First-principles data

r2SCAN+U predicts that Mo2O2(PO4)(P2O7) [P-1, #2] has a K_0 of 43 GPa.

r²SCAN gives Mo2IrPt [Pmm2, #25] a second-order elastic constant C44 of 166 GPa, a second-order elastic constant C55 of 157 GPa and a second-order elastic constant C66 of 167 GPa.

r²SCAN gives YPdTl [P-62m] an ω_p of 3.58 eV, a root-mean-square Fermi velocity of 3.67 ×10⁵ m/s, a ρ_0λ product of 18.0 ×10⁻¹⁶ Ω m², an ω_p,min of 2.66 eV, a maximum plasma frequency of 4.92 eV and a product of bulk resistivity and mean free path (ρ_0λ) along the optimal axis of 9.80 ×10⁻¹⁶ Ω m².

r²SCAN predicts that Mn4Ir2GaSi [P-4m2, #115] has an ω_p of 3.04 eV, a root-mean-square Fermi velocity of 4.79 ×10⁵ m/s, a ρ_0λ product of 26.1 ×10⁻¹⁶ Ω m², an ω_p,min of 2.80 eV, a maximum plasma frequency of 3.16 eV and a product of bulk resistivity and mean free path (ρ_0λ) along the optimal axis of 24.7 ×10⁻¹⁶ Ω m².